* LaGa2(0001)/SiO2(100) (P4_32_12): r2SCAN+rVV10 (remark: this method failed a lab check: work of separation) W_sep 3.27 J m-2
* As2Se3(010)/MgGeAs2(001): r2SCAN+rVV10 W_sep 0.650 J m-2, d_min (film–substrate) 2.40 Å, potential step due to the interface dipole 0.321 eV
* Sn(100) on ThO2(111) (fluorite structure): r2SCAN+rVV10 (remark: this method failed a lab check: a work of adhesion's change between two substrates) W_sep 0.540 J m-2, W_adh (upper limit 2 × metal surface energy) 0.539 J m-2, contact angle θ 95.3 deg
* Sr2Ge(001)/NaMgF3(010): r2SCAN+rVV10 W_sep 0.654 J m-2, d_min (film–substrate) 2.49 Å, potential step due to the interface dipole 0.360 eV
* Pnma Ca2Ge(100) on P63/mmc BN(0001): r2SCAN+rVV10 W_sep 0.290 J m-2, d_min (film–substrate) 2.99 Å, potential step due to the interface dipole 0.791 eV
* C2/m MnPS3(001) on Pna21 ZnSiN2(100): r2SCAN+rVV10 W_sep 0.453 J m-2, d_min (film–substrate) 2.94 Å, potential step due to the interface dipole -0.158 eV
* Ni(111)/TiC(100), fit 2: r2SCAN+rVV10 W_sep 3.39 J m-2, d_min (film–substrate) 2.05 Å, work function difference (film minus the substrate) 0.353 eV
* Ti5Al2C3(0001)/InSb(111)A: r2SCAN+rVV10 (remark: this method failed a lab check: work of separation) W_sep 3.01 J m-2
* SrSn(010)/Li2CN2(101): r2SCAN+rVV10 (remark: this method failed a lab check: work of separation) W_sep 0.408 J m-2
* FePt(101)/Nb2O5(100): r2SCAN+rVV10 (remark: this method failed a lab check: work of separation) W_sep 1.51 J m-2
* R-3m CuGaO2(11-20) on P63/mmc WSe2(0001): r2SCAN+rVV10 W_sep 0.469 J m-2, d_min (film–substrate) 2.96 Å, potential step due to the interface dipole 0.314 eV
* SrRuO3(010)/WC(10-10): r2SCAN+rVV10 W_sep 2.83 J m-2, d_min (film–substrate) 1.97 Å, work function difference (film minus the substrate) -0.508 eV
* P63/mmc Zr(0001) on Pm-3m HfIr3(100), fit 2: r2SCAN+rVV10 W_sep 6.40 J m-2, d_min (film–substrate) 2.58 Å, work function difference (film minus the substrate) -0.772 eV
* Au(100)/trigonal La2O3(01-11), fit 3: r2SCAN+rVV10 (remark: this method failed a lab check: work of separation) W_sep 0.922 J m-2
* FeAl3Si2(001)/CdZnTe2(112) [zincblende (110)], fit 4: r2SCAN+rVV10 (remark: this method failed a lab check: work of separation) W_sep 1.23 J m-2
* Nb2O5(100)/CaPtF6(01-12): r2SCAN+rVV10 W_sep 0.949 J m-2, d_min (film–substrate) 2.19 Å, potential step due to the interface dipole -0.311 eV